1. Cr4MgSe8 (F-43m): r2SCAN PDOS(EF) of chromium 3d orbitals per eV per atom of Cr 0.16, PDOS(EF) of selenium 4p orbitals per eV per atom of Se 0.17